Formula & Space group & System & Theory & Remark & Result \\
\hline
zinc-blende GaAs & F-43m & Na on Ga's site, charge -2, atom: Ga with 4 As at 2.39 to 2.48 Å, 4.0 Å from the defect & PBEsol ΔSCF on r²SCAN geometries & such values missed their lab check, which had only other elements; one k-point can split like atoms by about 0.3 eV & core-level Ga 2p binding-energy shift (relative to the perfect crystal) -0.51 eV \\
wurtzite GaN & P63mc & Si on Ga's site next to interstitial N, charge 0, atom: Ga with 4 N at 1.84 to 1.95 Å, 2.7 Å from the defect & HSE06 ΔSCF on r²SCAN geometries & such values missed their lab check, which had only other elements & core-level Ga 2p binding-energy shift (relative to the perfect crystal) -0.49 eV \\
amorphous InGaZnO4 & - & Ga atom (with a share of the trapped electrons; neighbours O at 1.87, 1.89 and 1.96 Å; nearest metal In at 2.63 Å; 1.69 Å from the defect) at an O vacancy (charge 0; the missing O was bonded to 2 In and 1 Ga; nearest metals Ga at 1.7 Å, In at 1.9 Å, In at 2.7 Å, In at 3.5 Å and In at 3.6 Å) & HSE06 ΔSCF on r²SCAN geometries & not checked against measurements; a learned potential made the glass & core-level Ga 2p binding-energy shift (relative to its element's mean in the defect-free film) -0.66 eV \\
amorphous In-Ga-Zn oxide (In:Ga:Zn = 3:1:2) & - & metal with a share of the trapped electrons at an O vacancy (charge 0) & HSE06 ΔSCF on r²SCAN geometries & not checked against measurements; a learned potential made the glass; some sites include a lasting rearrangement of the glass & core-level Ga 2p binding-energy shift (relative to its element's mean in the defect-free film, mean over 5 sites where that is Ga) -0.32 eV; core-level Ga 2p binding-energy shift (relative to its element's mean in the defect-free film, lowest of 5 sites where that is Ga) -0.63 eV; core-level Ga 2p binding-energy shift (relative to its element's mean in the defect-free film, highest of 5 sites where that is Ga) -0.10 eV; scatter (1σ) of the core-level Ga 2p binding-energy shift (over 5 sites where that is Ga) 0.25 eV \\
amorphous In-Ga-Zn oxide (In:Ga:Zn = 2:1:3) & - & Ga atom (with a share of the trapped electrons; neighbours O at 1.80, 1.88 and 1.91 Å; nearest metal In at 2.87 Å; 1.67 Å from the defect) at an O vacancy (charge 0; the missing O was bonded to 2 In, 1 Ga and 1 Zn; nearest metals Ga at 1.7 Å, In at 2.1 Å, In at 2.4 Å, Zn at 2.7 Å and Zn at 2.9 Å) & HSE06 ΔSCF on r²SCAN geometries & not checked against measurements; a learned potential made the glass; it may ionize in a larger cell & core-level Ga 2p binding-energy shift (relative to its element's mean in the defect-free film) -1.41 eV \\
non-crystalline Ga$_2$O$_3$ & - & nearest metal to an H on metal at an O vacancy holding two H (charge +2) & r²SCAN ΔSCF & not checked against measurements; a learned potential made the glass; without the cell's charged background, about 0.2 eV higher per unit of positive charge & core-level Ga 2p binding-energy shift (relative to its element's mean in the defect-free film, mean over 4 sites where that is Ga) 0.34 eV; core-level Ga 2p binding-energy shift (relative to its element's mean in the defect-free film, lowest of 4 sites where that is Ga) -0.01 eV; core-level Ga 2p binding-energy shift (relative to its element's mean in the defect-free film, highest of 4 sites where that is Ga) 0.61 eV \\
amorphous In-Ga-O with In:Ga = 1:5 & - & Ga atom (neighbours O at 1.89, 1.90, 1.96, 1.97 and 2.05 Å; nearest metal Ga at 2.89 Å), defect-free, melt-quenched sample 1 & HSE06 ΔSCF on r²SCAN geometries & not checked against measurements; a learned potential made the glass & core-level Ga 2p binding-energy shift (relative to its element's mean in the defect-free film) -0.03 eV \\
amorphous In-Ga-Zn oxide (In:Ga:Zn = 4:1:1) & - & Ga atom (with a share of the trapped electrons; neighbours O at 1.84, 1.89 and 1.97 Å; nearest metal In at 2.71 Å; 2.24 Å from the defect) at an O vacancy holding one H (charge -1; as H on metal; the missing O was bonded to 2 In and 2 Ga; nearest metals Ga at 1.8 Å, Ga at 2.2 Å, In at 2.3 Å, In at 2.3 Å and Ga at 3.4 Å) & r²SCAN ΔSCF & not checked against measurements; a learned potential made the glass; the structure isn't a minimum in HSE06; it may ionize in a larger cell; metals trap two of the electrons, and in HSE06 such forms are almost never as stable as charge +1; without the cell's charged background, about 0.2 eV higher per unit of positive charge & core-level Ga 2p binding-energy shift (relative to its element's mean in the defect-free film) -0.02 eV \\
quartz (silica) & P3$_2$21 & Ga–As defect pair (Ga$_\text{Si}$–As$_\text{Si}$), charge 0, atom: Ga with 4 O at 1.79 to 1.89 Å, part of the defect & PBEsol ΔSCF on r²SCAN geometries & such values missed their lab check, which had only other elements & core-level Ga 2p binding-energy shift (relative to Ga on Si's site at charge -1) 1.25 eV \\
amorphous Ga-Zn-O with Ga:Zn = 2:1 & - & Ga atom (with a share of the trapped electrons; neighbours O at 1.88, 1.92 and 1.93 Å; nearest metal Zn at 2.35 Å; 3.33 Å from the defect) at interstitial H (charge -1; as a hydroxyl; nearest metals Ga at 2.4 Å, Zn at 2.4 Å, Ga at 2.7 Å, Ga at 2.9 Å and Ga at 2.9 Å) & LAK ΔSCF on r²SCAN geometries & not checked against measurements; a learned potential made the glass; metals trap two of the electrons, and in HSE06 such forms are almost never as stable as charge +1; includes a lasting rearrangement of the glass; without the cell's charged background, about 0.2 eV higher per unit of positive charge & core-level Ga 2p binding-energy shift (relative to its element's mean in the defect-free film) -0.80 eV \\
amorphous In-Ga-Zn oxide (In:Ga:Zn = 1:3:2) & - & nearest metal to an H on metal at an O vacancy holding one H (charge +1) & HSE06 ΔSCF on r²SCAN geometries & not checked against measurements; a learned potential made the glass; without the cell's charged background, about 0.2 eV higher per unit of positive charge & core-level Ga 2p binding-energy shift (relative to its element's mean in the defect-free film, mean over 14 sites where that is Ga) 0.33 eV; core-level Ga 2p binding-energy shift (relative to its element's mean in the defect-free film, lowest of 14 sites where that is Ga) -0.03 eV; core-level Ga 2p binding-energy shift (relative to its element's mean in the defect-free film, highest of 14 sites where that is Ga) 0.81 eV; core-level Ga 2p binding-energy shift (relative to its element's mean in the defect-free film, mean over the 10 sites where it's bonded to 3 O and 1 H) 0.32 eV; core-level Ga 2p binding-energy shift (relative to its element's mean in the defect-free film, mean over the 4 sites where it's bonded to 4 O and 1 H) 0.35 eV \\
amorphous Ga-Zn-O with Ga:Zn = 5:1 & - & Ga atom (with a share of the trapped electrons; neighbours O at 1.97, 1.98, 1.99 and 2.05 Å; nearest metal Ga at 2.64 Å; 1.64 Å from the defect) at an O vacancy (charge 0; the missing O was bonded to 3 Ga; nearest metals Ga at 1.6 Å, Ga at 1.6 Å, Ga at 2.3 Å, Ga at 3.3 Å and Ga at 3.7 Å) & r²SCAN ΔSCF & not checked against measurements; a learned potential made the glass & core-level Ga 2p binding-energy shift (relative to its element's mean in the defect-free film) -0.08 eV \\
a-InGaZnO (In:Ga:Zn = 2:1:1) & - & Ga atom (neighbours O at 1.83, 1.84 and 1.90 Å; H at 1.64 Å; nearest metal Zn at 2.84 Å; 1.64 Å from the defect) at an O vacancy holding two H (charge +2; as one H on metal and a hydroxyl; the missing O was bonded to 2 Ga and 1 Zn; nearest metals Ga at 1.8 Å, Ga at 1.9 Å, Zn at 2.1 Å, Ga at 2.5 Å and Ga at 3.7 Å) & r²SCAN ΔSCF & not checked against measurements; a learned potential made the glass; without the cell's charged background, about 0.2 eV higher per unit of positive charge & core-level Ga 2p binding-energy shift (relative to its element's mean in the defect-free film) 0.35 eV \\
amorphous In-Ga-Zn oxide (In:Ga:Zn = 1:3:6) & - & Ga atom (neighbours O at 1.85, 1.92 and 1.92 Å; H at 1.56 Å; nearest metal Zn at 2.82 Å; 1.56 Å from the defect) at an O vacancy holding one H (charge -1; as H on metal; the missing O was bonded to 1 Ga and 3 Zn; nearest metals Ga at 1.7 Å, Zn at 2.0 Å, Zn at 2.7 Å, Zn at 3.1 Å and Zn at 3.2 Å) & r²SCAN ΔSCF & not checked against measurements; a learned potential made the glass; it may ionize in a larger cell; metals trap two of the electrons, and in HSE06 such forms are almost never as stable as charge +1; without the cell's charged background, about 0.2 eV higher per unit of positive charge & core-level Ga 2p binding-energy shift (relative to its element's mean in the defect-free film) 0.26 eV \\
SiO$_2$ on polar GaN surfaces & - & Ga atom (bonded to 3 N at 1.89 to 2.00 Å and 1 O at 2.01 Å; 2.2 Å from the defect's centre; 0.4 Å into the GaN from the interface at the N face (000-1) of GaN) at interstitial H (charge +1; 2.5 Å into the GaN from the interface at the N face (000-1) of GaN) in a stack & PBEsol ΔSCF on HSE06 geometries & atoms' shifts narrowly missed their lab check; one small model of the interface & core-level Ga 2p binding-energy shift (relative to the same atom without the defect) 1.01 eV; initial-state part of the Ga 2p shift (relative to the same atom without the defect) 0.94 eV; final-state (screening) part of the Ga 2p shift (relative to the same atom without the defect) 0.07 eV \\
amorphous In-Ga-Zn oxide (In:Ga:Zn = 10:1:1) & - & Ga atom (neighbours O at 1.85, 1.87, 1.88, 2.01 and 2.09 Å; nearest metal In at 3.21 Å), defect-free, quenched sample 4 & r²SCAN ΔSCF & not checked against measurements; a learned potential made the glass & core-level Ga 2p binding-energy shift (relative to its element's mean in the defect-free film) 0.04 eV \\
amorphous In-Ga-O with In:Ga = 3:1 & - & Ga atom (neighbours O at 1.82, 1.83 and 1.83 Å; H at 1.54 Å; nearest metal Ga at 2.87 Å; 1.54 Å from the defect) at an O vacancy holding two H (charge 0; as two H on metals; the missing O was bonded to 1 In and 2 Ga; nearest metals Ga at 1.9 Å, Ga at 2.0 Å, In at 2.3 Å, In at 3.2 Å and Ga at 3.2 Å) & HSE06 ΔSCF on r²SCAN geometries & not checked against measurements; a learned potential made the glass & core-level Ga 2p binding-energy shift (relative to its element's mean in the defect-free film) 0.15 eV \\
amorphous Ga-Zn-O with Ga:Zn = 1:1 & - & Ga atom (with a share of the trapped electrons; neighbours O at 1.82, 1.87 and 1.99 Å; nearest metal Zn at 2.62 Å; 1.5 Å from the defect) at an O vacancy holding one H (charge -1; as H on metal; the missing O was bonded to 1 Ga and 3 Zn; nearest metals Ga at 1.5 Å, Zn at 1.7 Å, Zn at 1.8 Å, Zn at 2.0 Å and Ga at 3.3 Å) & HSE06 ΔSCF on r²SCAN geometries & not checked against measurements; a learned potential made the glass; metals trap two of the electrons, and in HSE06 such forms are almost never as stable as charge +1; without the cell's charged background, about 0.2 eV higher per unit of positive charge & core-level Ga 2p binding-energy shift (relative to its element's mean in the defect-free film) -0.56 eV \\
a-InGaZnO (In:Ga:Zn = 2:1:2) & - & Ga atom (with a share of the trapped electrons; neighbours O at 1.84, 1.85, 1.86 and 1.89 Å; nearest metal Ga at 2.96 Å; 2.4 Å from the defect) at an O vacancy (charge 0; the missing O was bonded to 1 In, 1 Ga and 1 Zn; nearest metals Zn at 1.7 Å, In at 1.8 Å, Ga at 2.4 Å, Zn at 2.9 Å and In at 3.2 Å) & r²SCAN ΔSCF & not checked against measurements; a learned potential made the glass & core-level Ga 2p binding-energy shift (relative to its element's mean in the defect-free film) 0.10 eV \\
amorphous InGaZnO$_4$ with an amorphous Al$_2$O$_3$ overlayer & - & Ga atom (bonded to 4 O at 1.81 to 1.92 Å; 3.4 Å into the amorphous InGaZnO4 from the interface) in a stack & PBEsol ΔSCF on HSE06 geometries & atoms' shifts narrowly missed their lab check; one small model of the interface & core-level Ga 2p binding-energy shift (relative to the mean line inside the amorphous InGaZnO4) -0.13 eV; initial-state part of the Ga 2p shift (relative to the mean line inside the amorphous InGaZnO4) -0.12 eV; final-state (screening) part of the Ga 2p shift (relative to the mean line inside the amorphous InGaZnO4) -0.01 eV \\
zinc blende gallium phosphide & F$\bar{4}$3m & vacant P site, charge -1, atom: Ga with 3 P at 2.38 to 2.58 Å and 1 Ga at 2.77 Å, 2.0 Å from the defect & r²SCAN ΔSCF & such values missed their lab check, which had only other elements & core-level Ga 2p binding-energy shift (relative to the perfect crystal) -0.58 eV; initial-state part of the Ga 2p shift (relative to the perfect crystal) -0.42 eV; final-state (screening) part of the Ga 2p shift (relative to the perfect crystal) -0.16 eV \\
amorphous InGa$_3$Zn$_2$O$_8$ with an amorphous HfO$_2$ overlayer & - & Ga atom (bonded to 3 O at 1.75 to 1.83 Å and 1 F at 1.92 Å; bonded to the added F; 1.1 Å into the amorphous InGa3Zn2O8 from the interface) at an O vacancy with added F (charge +1; 0.8 Å into the amorphous InGa3Zn2O8 from the interface) in a stack & HSE06 ΔSCF & atoms' shifts narrowly missed their lab check; one small model of the interface; includes a wider rearrangement of the stack & core-level Ga 2p binding-energy shift (relative to the mean line inside the amorphous InGa3Zn2O8 without the defect) 0.09 eV \\
a-InGaZnO (In:Ga:Zn = 1:2:1) & - & Ga atom (neighbours O at 1.82, 1.85, 1.88 and 1.91 Å; nearest metal Ga at 2.74 Å), defect-free, melt-quenched sample 1 & r²SCAN ΔSCF & not checked against measurements; a learned potential made the glass & core-level Ga 2p binding-energy shift (relative to its element's mean in the defect-free film) 0.08 eV \\
a-InGaZnO (In:Ga:Zn = 2:3:1) & - & nearest metal to an H on metal at an O vacancy holding one H (charge -1; with two electrons trapped on metals) & r²SCAN ΔSCF & not checked against measurements; a learned potential made the glass; without the cell's charged background, about 0.2 eV higher per unit of positive charge; most sites may ionize in a larger cell; some sites include a lasting rearrangement of the glass; most sites are probably less stable than at charge +1 & core-level Ga 2p binding-energy shift (relative to its element's mean in the defect-free film, mean over 6 sites where that is Ga) -0.08 eV; core-level Ga 2p binding-energy shift (relative to its element's mean in the defect-free film, lowest of 6 sites where that is Ga) -0.37 eV; core-level Ga 2p binding-energy shift (relative to its element's mean in the defect-free film, highest of 6 sites where that is Ga) 0.34 eV \\
a-InGaZnO (In:Ga:Zn = 1:1:4) & - & Ga atom (neighbours O at 1.83, 1.85, 1.86 and 1.87 Å; nearest metal Ga at 2.99 Å), defect-free, melt-quenched sample 3 & r²SCAN ΔSCF & not checked against measurements; a learned potential made the glass & core-level Ga 2p binding-energy shift (relative to its element's mean in the defect-free film) -0.04 eV \\
a-InGaZnO (In:Ga:Zn = 5:1:6) & - & Ga atom (neighbours O at 1.86, 1.91, 1.94, 1.95 and 2.14 Å; nearest metal Zn at 2.89 Å), defect-free, melt-quenched sample 2 & r²SCAN ΔSCF & not checked against measurements; a learned potential made the glass & core-level Ga 2p binding-energy shift (relative to its element's mean in the defect-free film) 0.08 eV \\